1. rhombohedral KNbO3 (R3m), (12-32) face: r2SCAN meta-GGA specific surface energy 1.0 J m⁻²